Computed values

Q: What does HSE06 on r2SCAN+rVV10 geometries give for a superlattice built from repeated rutile TiO₂/SnO₂ (110) bilayers (1 and 1 cation planes in turn, stress-free, space group Pm) (remark: not checked against measurements)?
A: The computed VBM–CBM gap is 3.72 eV.

Q: What does HSE06 on r2SCAN+rVV10 geometries give for a vacuum-separated ZrO₂ (100) slab containing 4 cation planes and constructed from the non-centrosymmetric orthorhombic structure (space group Pca2_1) (polar axis c, with 2 H2O taken up on each face per 26 Å² cell) (remark: this method missed its lab check; sensitive to the arrangement of H; the k-mesh can miss a band edge)?
A: The bulk-referenced ionization potential (average of the two surfaces) is 7.01 eV.

Q: What does RPBE//rev-vdW-DF2 give for the decomposition of chemisorbed or physisorbed CHOH to surface-bound HCO and H on Co/Si-terminated CoSi(100) (remark: not checked against measurements)?
A: The surface reaction energy ΔE, each adsorbate in its own cell is -0.41 eV.

Q: What does PBEsol ΔSCF on r2SCAN geometries give for an O atom (bonded to 1 Hf at 2.11 Å and 3 W at 2.12 to 2.18 Å; 2.8 Å from the defect's centre; 1.2 Å outside the electrode's outer plane) at a W vacancy (in the electrode's outer plane) in a stack of sandwich of m-phase HfO₂(010) between tungsten (110) slabs (oxygen content raised by 5.6 atoms per nm²) (remark: atoms' shifts narrowly missed their lab check; one small model of the interface)?
A: The XPS binding-energy shift of O 1s from the same atom's defect-free value is 0.80 eV, the O 1s chemical shift due to initial-state effects, relative to the same atom in the defect-free system is 0.94 eV and the core-hole screening contribution to the O 1s shift with respect to the same atom in the absence of the defect is -0.14 eV.

Q: What does ωB97M-V/SMD//B3LYP-D4 give for the first transition state in the aqueous cleavage of the Si-Si bond of SiH(GeH3)2-SiH3 (a cluster model of SiGe) by OH⁻ (3 further explicit waters, etchant at 1 mol/L, associative path; at this point: Si-O forms)?
A: The WBI of the Si–Si bond to the leaving group is 0.99, the net atomic charge of the silicon centre from intrinsic atomic orbitals is 0.24 e, the leaving Si atom charge (IAO) is 0.40 e and the Wiberg bond index of the forming Si–O bond is 0.14.

Q: What does HSE06 on r2SCAN geometries give for an O atom (bonded to 1 In and 2 Ga; 3.62 Å from the defect) at interstitial H (charge +1; as a hydroxyl; nearest metals Ga at 2.4 Å, Zn at 2.6 Å, Ga at 2.6 Å, Ga at 3.1 Å and Zn at 3.1 Å) in glassy InGaZnO₄ (remark: such values missed their lab check; a learned potential made the glass)?
A: The ¹⁷O C_Q is 4.37 MHz.

Task: estimate the DFT-r2SCAN result for N-vacancy-assisted migration of N-site Cu in TiAlN₂ (I4₁/amd, #141) (an ordered alloy).
Answer: Bader atomic charge of copper in the transition-state configuration -1.20 e, m_Cu at the TS 0.0 Bohr magnetons, relaxation volume at the saddle point 16.4 Å3, minimum Cu-N distance at the transition state 1.84 Å, minimum Cu-Ti distance at the transition state 2.23 Å and minimum Cu-Al distance at the transition state 2.23 Å

Task: estimate the scalar-relativistic Hartree-Fock result for an isolated pair of neutral Ca and Kr atoms (lowest electronic state found, head-on collision, by centre-of-mass energy) (remark: not checked against measurements).
Answer: classical turning point at 1 eV 2.686 Å, classical turning point at 3 eV 2.230 Å, classical turning point at 10 eV 1.833 Å, classical turning point at 30 eV 1.481 Å, classical turning point at 100 eV 1.103 Å and classical turning point at 300 eV 0.814 Å

Task: estimate the PBE0-D3(BJ) on r2SCAN+rVV10 geometries result for the reaction Si-O + CH3OH → Si-OCH3 + H-O of one molecule with one Si-O bond in SiO₂ with an amorphous structure (at one 1.62 Å bond picked as typical, with the attacked Si bonded to 4 O, and the leaving O to 2 Si at an angle of 142° to the bond) (remark: the same calculation in r2SCAN+rVV10 missed its lab check on reaction energies; a learned potential made the glass).
Answer: overall reaction energy from the free gas molecule and guest-free glass to the product (negative if downhill) 0.66 eV

Task: estimate the RPBE//rev-vdW-DF2 result for Mo(cyclo[CCHCHCHCHCH])(C6H6) adsorbed on Mo(110) precovered with 11.4 O per nm² (1.75 nm² cell) (remark: the same calculation in rev-vdW-DF2 missed its lab check on clean surfaces; the layer rearranges into a higher form than its reference, and a lower one may exist; the layer has a lower arrangement that the search missed; it binds differently on the clean surface).
Answer: weakening of adsorption relative to the clean surface (positive if weaker) 2.07 eV

Q: What does DFT-r2SCAN give for a free-standing 0.54 nm thick (010) film of PtSi (Pnma) (3 atomic layers)?
A: The electronic density of states at the Fermi energy, N(E_F) is 0.323 states/(eV atom).

Q: What does LAK on r2SCAN geometries give for a Ga atom (bonded to 5 O; 2.57 Å from the defect) at interstitial H (charge +1; as a hydroxyl; nearest metals Zn at 2.4 Å, Ga at 2.6 Å, Ga at 2.6 Å, Zn at 2.8 Å and Zn at 2.8 Å) in amorphous gallium-zinc oxide (5:1 Ga:Zn) (remark: such values missed their lab check; a learned potential made the glass)?
A: The nuclear quadrupole coupling constant C_Q of ⁷¹Ga is 8.4 MHz.